Calculated properties

With PET-MAD-S 1.6 (machine-learned potential), we obtain for ordered Sc$_{0.6}$In$_{0.4}$N [Immm] a bulk modulus of 193 GPa.

Calculations on Sc$_{2}$Rh$_{4}$PbAl [P4/mmm] with MACE-MPA-0 (machine-learned potential) yield a bulk modulus of 159 GPa.

Calculations on Hf3Pt [Pm-3n] with r²SCAN yield a bulk modulus of 153 GPa.

With PET-OMat-S (machine-learned potential), we obtain for Ga$_{6}$AlN$_{3}$P$_{4}$ [R3m] a bulk modulus of 93 GPa.

Calculations on AgZn$_{2}$GaO$_{4}$ [I-42m] with SevenNet-0 (machine-learned potential) yield a bulk modulus of 118 GPa.

With r²SCAN, we obtain for TiRuRhAl [F-43m] a bulk modulus of 227 GPa.

Calculations on AlCoNiCu [Pmmm] with r²SCAN yield a bulk modulus of 168 GPa.

Calculations on BaFePtP$_{2}$ [F222] with PBEsol yield a bulk modulus of 74 GPa.